Simulation summary

* beta-Ga2O3 (C2/m), Hf on Ga's site next to a vacancy of Ga, charge -1, spin 1/2, on the Ga site with 4 O at a mean 1.84 Å and the Ga site with 4 O at a mean 1.84 Å, about Cs symmetry, nucleus: Hf with 6 O at 2.04 to 2.08 Å, part of the defect, 3.74 Å from the atom with the most spin: DD-PBE0 on HSE06 geometries (remark: this charge is never the stable one) local spin population from Voronoi analysis 0.000 electrons
* diamond (carbon), substitutional W atom, total magnetization (μB): 1 for q = +1, 2 for q = 0: r²SCAN (remark: such barriers missed their lab check, and real ones can be far lower) Marcus barrier for hole capture in charge state 0 1.54 eV
* the gas-phase oxidative addition Rh(EtCp)(CO) + SiH2Cl2 → Rh(SiH2Cl)(EtCp)Cl(CO): PW6B95-D3(BJ)//ωB97X-D3(BJ) (remark: the same calculation in ωB97M-V missed its lab check on transition metals' reaction enthalpies) reaction enthalpy ΔH_r (298 K) -149.8 kJ/mol
* MgZn7Se8 (F-43m), interstitial B, an ordered alloy: HSE06 (remark: a lower state may be missing; this method missed its lab check) lowest stable charge state q -1 e
* amorphous ternary oxide containing indium and zinc in a mole ratio of 1 to 1, O atom (bonded to 2 In and 2 Zn; 3.39 Å from the defect) at an O vacancy with one H 3.6 Å away (charge -1; as H on metal; the missing O was bonded to 1 In and 3 Zn; the metals nearest to the vacant site are In at 2.0 Å, Zn at 2.1 Å, In at 2.4 Å, In at 2.6 Å and Zn at 3.1 Å): LAK on r2SCAN geometries (remark: such values missed their lab check; a learned potential made the glass; it may ionize in a larger cell; metals trap two of the electrons, and in HSE06 such forms are almost never as stable as charge +1) oxygen-17 quadrupolar coupling C_Q -3.43 MHz
* aqueous conversion of [VO(C2HO4)(C2H2O4)(OH)(H2O)2]⁺ (distorted octahedral, singlet, ligand bound by 2 carboxyl O, protonated at carboxyl O ×3) to [VO(C2HO4)(C2H2O4)(OH)(H2O)]⁺ (octahedral, singlet, ligand bound by 3 carboxyl O, protonated at carboxyl O ×3), balanced by liquid water; ligand, in any protonation state: oxalate: r2SCAN-D4/SMD//B3LYP-D4 with no outer waters (remark: not checked against measurements) standard-state Gibbs free energy change (25 °C) 1.3 kJ/mol
* germanium-I, substitutional Pt atom, minimum-energy configuration at every charge state: HSE06 (remark: the spin is unsure) acceptor ionization energy (0/-) 0.49 eV, pressure derivative of the (0/-1) level position above the valence-band maximum 9 meV/GPa, pressure coefficient of the energy separation from the (0/-1) level up to the CBM 42 meV/GPa [observed: Ge (Fd-3m): defect level above the valence band = 0.04 eV (for Pt, acceptor)]
* Al(N(CH3)2)2Cl adsorbed at the Al termination of D0₂₃ ZrAl3(110): RPBE//rev-vdW-DF2 (remark: the same calculation in rev-vdW-DF2 missed its lab check) E_ads (negative if bound) -1.50 eV, ΔE_f (vs. Al(s), CH4(g), NH3(g), HCl(g), H2(g)) 1.69 eV
* monoclinic hafnium oxide, W interstitial, total magnetization (μB): 0 for q = 0, 1 for q = -1: HSE06 (remark: the spin is unsure; a lower electronic state was found; the host also self-traps holes; such energies were too low in their lab check) vertical luminescence energy for valence-band hole capture, initial defect charge -1 4.03 eV
* amorphous ternary oxide containing indium and gallium in a mole ratio of 1 to 5, O atom (neighbours Ga at 1.80 Å (which has 6 O), Ga at 1.82 Å (4 O)), quenched, defect-free, sample ID 5, 1 eV broadening applied, energy calibrant: measured ZnO peak: r2SCAN with a full core hole (remark: such values missed their lab check; a learned potential made the glass) onset energy of the oxygen K-edge NEXAFS spectrum at the 0.25 Mb level 531.91 eV, O K-edge absorption centroid position in the 528–548 eV window 538.61 eV, O K-edge NEXAFS peak position (1st of 3) 533.8 eV, position of the 2nd of 3 oxygen K-edge absorption peaks 537.8 eV, energy of the 3rd of 3 peaks in the O K-edge XAS spectrum 541.6 eV
* Sn-doped GaSb (F-43m, 5.5×10²⁰ cm⁻³, 3.12% of Sb sites substituted), periodically arranged neutral impurities, cell dimensions from r2SCAN+rVV10 for the undoped crystal, no spin-orbit interaction: r²SCAN (remark: the same calculation in HSE06 missed its lab check) ΔE_BM (pristine host, rigid-band model, equal hole density) 0.487 eV, rigid-band m*_opt of the dopant-free host at matched hole concentration 0.320 m_e, unscreened ħω_p (undoped host, rigid bands, same hole concentration) 1.54 eV
* α-alumina (R-3c), defect pair of a Si dopant on an Al site and an O self-interstitial, charge 0, spin 1/2, about C1 symmetry, nucleus: Al with 6 O at 1.83 to 2.03 Å, 1.85 Å from the atom with the most spin: DD-PBE0 on HSE06 geometries (remark: this charge is never the stable one) quadrupole coupling constant C_Q(²⁷Al) 9.63 MHz, local spin population from Voronoi analysis -0.007 electrons
* tetragonal ditantalum silicide (Ta2Si) (I4/mcm), defect pair of a N interstitial and a Ta monovacancy: RPBE + defect scattering theory (remark: not checked against measurements; spin-orbit coupling would change it) isotropic average of the dilute-limit defect resistivity per at.% 70.7 μΩ cm per at.%
* third transition state in the aqueous cleavage of the Zr-O bond of Zr(OSiH3)2(OH)-OSiH3 (a cluster model of a silicate of Zr) by HF, 3 further explicit waters, etchant at 1 mol/L, a path on which the metal first binds the new group; at this point: Zr-O breaks: ωB97M-V/SMD//B3LYP-D4 intrinsic atomic orbital partial charge on the central zirconium atom 1.82 e, IAO atomic charge on the departing O atom -0.89 e
* gas-phase abstraction Si(CH3)3(N(CH3)2) + Cl → Si(CH3)3(N(CH2)(CH3)) + HCl: ωB97X-D3(BJ) Cl-H distance (new bond, second product) 1.28 angstrom, Cl–H Mayer bond order in the second product (new bond) 0.99, Hirshfeld atomic charge of Cl in the second reaction product -0.13 e
* aqueous half-reaction [TiF(OH)4(H2O)]⁻ + e⁻ ⇌ [TiF(OH)4]²⁻ + H2O: ωB97M-V/SMD//B3LYP-D4 with 12 explicit outer waters (remark: the method's mean absolute error on like measurements is 0.19 V) standard electrode potential vs SHE -0.97 V
* Bi substituting for Al at the Σ9 (221)[1-10] symmetric tilt grain boundary in fcc Al, one Bi atom per 0.48 nm² of boundary, pulled along its normal at 0 K with the lateral lattice held, 80-site bicrystal 5.6 Å across at its narrowest with boundaries 14 Å apart: PBEsol (remark: not checked against measurements; a rearranged structure's, as it gave way in part first, so it may depend much on the loading steps; usually a few % past an instability) theoretical tensile strength from the maximum of the normal stress–strain curve 8.3 GPa
* rutile TiO2 with 1 Ti replaced by Gd and 1 by Ta in a supercell of 16 formula units, lowest-energy configuration found, relaxed to zero stress, space group Cm, parent rutile axes with a ≤ b: PBEsol (remark: not checked against measurements; the rutile cell can't hold a distortion that may lower it) cell parameter a 4.629 angstrom, b 4.629 angstrom, c-axis length 2.994 angstrom, V/f.u. 32.08 Å³, largest departure of a unit-cell angle from 90° 0.5 deg
* solid Fe(C12H20P)2 (C12H20P has SMILES CCc1[p-]c(CC)c(CC)c1CC), molecular solid, space group: C2/c, formula units per primitive cell: 4: rev-vdW-DF2 density 1.294 g/cc, length of the crystallographic unique axis 8.894 angstrom
* F⁻-mediated oxidation of the Si-Si linkage of cluster Si(SiH3)2F-SiH3 (silicon model) by H2O2 in H2O, 3 more explicit waters, c(etchant) = 1 mol/L, etchant preassembled, oxidation in multiple steps: r2SCAN-D4/SMD//B3LYP-D4 (remark: this method missed its lab check; the change with temperature is unreliable) log10 of the pseudo-first-order Eyring rate constant per bond in s⁻¹ at 80 °C and 1 mol/L preassociated etchant 8.1
* amorphous ternary oxide containing indium and zinc in a mole ratio of 2 to 1, O atom (neighbours Zn at 1.94 Å (which has 4 O), Zn at 1.98 Å (4 O), In at 2.04 Å (5 O); 3.44 Å from the defect) at interstitial H (charge -1; as H on metal; nearest metals Zn at 1.7 Å, In at 1.9 Å, Zn at 2.8 Å, Zn at 3.0 Å and Zn at 3.4 Å): r²SCAN (remark: not checked against measurements; a learned potential made the glass; usually not the lowest form at this charge; includes a lasting rearrangement of the glass; without the cell's charged background, about 0.2 eV higher per unit of positive charge; with the core hole its sign may differ) initial-state O 1s binding energy relative to the average for oxygen in the defect-free film -0.10 eV, O 1s binding energy shift in the initial-state approximation, relative to the same atom without the defect -0.62 eV
* Co(0001) (clean surface), surface Co atom (bonded to H and 9 Co; level with the adsorbate-free surface's top heavy atom; one of 2 alike) beside the adsorbed product of the step NMe2* → MeN=CH2* + H* (earlier: NMe2 is adsorbed alone), coverage 1.19 × 10¹⁴ cm⁻²: r2SCAN ΔSCF on r2SCAN+rVV10 geometries (remark: its lab check passed, but had no case like this; its calibration, in a metal, may not carry over; the product may have lower forms; about the mean of a spin-split line) E_B(Co 2p3/2) (E_F = 0, calibrated to one experimental line) 778.40 eV
* 4H-silicon carbide (P6_3mc), S dopant on a C site, 4H, q = 0, Cs symmetry: r²SCAN interatomic distance d_S–Si from the defect S, averaged over 3 adjacent Si atoms 2.168 angstrom, total spin moment m_spin 0 μB
* hexagonal titanium silicon carbide (Ti3SiC2) (P6_3/mmc), neutral C monovacancy, reference state for the removed atom: pure C: PBEsol on rescaled r2SCAN geometries (remark: not checked against measurements) formation enthalpy 2.4 eV
* Si2N2O in non-crystalline form, reaction Si-O + CH3OH → Si-OCH3 + H-O of one molecule with one Si-O bond, at one 1.63 Å bond picked for a low transition state, with the attacked Si bonded to 3 O and 1 N, and the leaving O to 2 Si at an angle of 122° to the bond, before the molecule comes: r2SCAN+rVV10 (remark: a learned potential made the glass) atoms-in-molecules (AIM) charge on the Si undergoing attack 3.19 e, QTAIM charge of the leaving O atom -1.63 e
* gaseous ethylenediamine, N atom (bonded to 2 H and C; N-C 1.47 Å), single molecule in vacuum: all-electron r2SCAN ΔSCF on r2SCAN+rVV10 geometries N 1s BE shift from N with 3 bonded H neighbors in NH3 vapor -0.55 eV
* Si vacancy near the SiO2/Si0.75Ge0.25(110) interface (Si0.75Ge0.25 strained to Si), 8.7 Å into the Si0.75Ge0.25 from interface 1, at a site bonded to 4 Si, Fermi level at the VBM of Si0.75Ge0.25, against Si: HSE06 (remark: one site in one model; a nearby site is lower; a lower state of another sort isn't counted; not converged with the cell's size; not checked against measurements) formation energy, charge state +1 4.21 eV
* polar orthorhombic (Pca21) Hf0.5Zr0.5O2 with Al on 12.5% of the cation sites and Mo on 6.25% of the cation sites, zero stress, single Hf13Zr13Al4Mo2O64 SQS, single domain, axis 1 ∥ long axis, axis 3 ∥ P (fluorite reference): PBEsol (remark: not checked against measurements) piezoelectric strain coefficient d33,f of a laterally clamped film, along c -6.29 pm/V
* WOCl4(g) + 7 SiHCl3(g) -> WSi2(s) + 4 SiCl4(g) + SiCl3OH(g) + 6 HCl(g): CCSD(T) with measured sublimation enthalpies and rev-vdW-DF2's formation energy of the solid heat of reaction at 298 K (ΔH) -0.12 eV
* Ta at the coincidence interface of Rh(111) with β-Si3N4(0001), one solute atom per 1.56 nm², matched at 25:3 surface cells, rotated by 30°, Si3N4 strained by 2% and 2%: r²SCAN (remark: this method missed its lab check; an idealized interface, with no sites tried inside the Si3N4; the host has moments that may be an artifact; the fracture surfaces are metastable) Rice-Wang change in work of separation per solute atom, solute on the Rh fracture surface (negative if embrittling) 0.08 eV, change in the Griffith work of interfacial separation due to the solute (solute on the Rh fracture surface) 0.01 J/m^2
* In-adatom-stabilized clean InN(0001)-(2×2) surface, reaction GeH4(g) → GeH3* + H* (dissociative adsorption; GeH3 goes to the In rest atom and H to the In adatom) at an adatom and the nearest rest atom (bare In and bare In), in-plane supercell area 1.30 nm²: transition-state theory on r2SCAN+rVV10 (remark: this method missed its lab check on barriers; its electronic state is in doubt; the path was followed in a higher electronic state; the surface has already gained unpaired spins) log10 of the rate coefficient in s⁻¹ for crossing the barrier out of the adsorbed state at 400 °C 7.8, log10 of the rate coefficient in s⁻¹ for crossing the barrier out of the adsorbed state at 550 °C 8.5, log10 of the rate coefficient in s⁻¹ for crossing the barrier out of the adsorbed state at 700 °C 9.0
* N-substituted o-HfO2 (Pca2₁, polar) with N on 3.12% of anion sites and compensating vacancies on 1.56% of O sites, (111) film, in-plane strain -2% (biaxial), Hf32O61N2 cell, uniform P → −P via Pbcm, O ions crossing cation planes: PBEsol (remark: not checked against measurements) transition-state energy for polarization switching, relative to the initial polar state 168.0 meV per formula unit, energy difference between the reversed and initial states at fixed dopant positions 23.5 meV per formula unit, P_s along c (ΔP/2) 66.2 μC/cm2